First-principles data

RuNiAgAl2 [I4mm] ((001) in-plane biaxial strain of +2.25%) was studied in DFT-r2SCAN, where its calculated bandgap energy equals 0.00 eV. Ca6S5Se [C2/m] (pressure: 6 GPa) was studied in DFT-r2SCAN, where its calculated bandgap energy equals 2.51 eV. Within DFT-PBEsol, LuZrGe4 [Pm] (remark: doubtful: it relaxed to a cell whose proportions differ from the given one's by over 8%) is found to have a calculated bandgap energy of 0.00 eV. Within HSE06+D3, IrSF [P3m1] (pressure: 4 GPa) is found to have a calculated bandgap energy of 2.16 eV. Within DFT (LDA), Ca2AuSb [I4/mmm] (remark: doubtful: the gap is so narrow that the bands may be crossed or inverted) is found to have a calculated bandgap energy of 0.10 eV. RbKCaO2 [I4mm] was studied in DFT (LDA), where its calculated bandgap energy equals 0.00 eV. Cd2Zn2TeS3 [Cm] was studied in TPSSh, where its calculated bandgap energy equals 1.12 eV. Within DFT-HSE06, Ga2Al5As2Sb5 [R3m] is found to have a calculated bandgap energy of 0.95 eV. NbWV4 [F-43m] was studied in WC, where its calculated bandgap energy equals 0.00 eV. Ba3BeN2Se [P4/mmm] was studied in DFT-PBEsol (remark: doubtful: the gap is so narrow that the bands may be crossed or inverted), where its calculated bandgap energy equals 0.10 eV. PbHg4Se5 [Imm2] (on the lattice of PbHg4S5) was studied in GW (G0W0 from r²SCAN) (remark: doubtful: a control may not isolate what it is meant to, or may not be quite as described), where its calculated bandgap energy equals 1.15 eV. Within GW (G0W0 from r²SCAN), NiAs-type magnesium telluride ((0001) in-plane biaxial strain of +0.5%) is found to have a calculated bandgap energy of 1.87 eV. As measured, unstrained MgTe (phase not stated) has a band gap of 3.5 eV (approximate). Within DFT-HSE06, Ti4Pd [I4/mmm] is found to have a calculated bandgap energy of 0.00 eV. Cd4SnSe5 [Imm2] was studied in DFT-HSE06, where its calculated bandgap energy equals 1.62 eV. La2Zn2AsSbO2 [P4mm] (+2.4% biaxial strain in the (001) plane, other dimensions held) was studied in DFT-HSE06, where its calculated bandgap energy equals 0.80 eV. AlClBr2 [P1] was studied in r²SCAN+D3(BJ), where its calculated bandgap energy equals 4.53 eV. CaAg3Ga2 [Cmmm] (+1% biaxial strain in the (001) plane) was studied in DFT-PBEsol, where its calculated bandgap energy equals 0.00 eV. Within DFT-HSE06, BAl4PSb4 [R3m] is found to have a calculated bandgap energy of 0.38 eV. Within rev-vdW-DF2, SrPd4In [F-43m] is found to have a calculated bandgap energy of 0.00 eV. Sr2SiGeO6 [P21] was studied in DFT-HSE06, where its calculated bandgap energy equals 5.74 eV. Within HISS, ZrPdP [P-62m] is found to have a calculated bandgap energy of 0.00 eV. Within r²SCAN-L, CuAuAgIn [I-4m2] is found to have a calculated bandgap energy of 0.00 eV. MoSi2-type Cr2Al ((110) in-plane biaxial strain of -1.6%) was studied in DFT-r2SCAN, where its calculated bandgap energy equals 0.00 eV. magnesium metasilicate post-perovskite (+2% strain along [010], no Poisson relaxation) was studied in DFT-HSE06, where its calculated bandgap energy equals 6.78 eV. As measured, unstrained MgSiO3 (enstatite, Pbca) has a band gap of 8.8 eV (300 K, normal-incidence specular reflectance).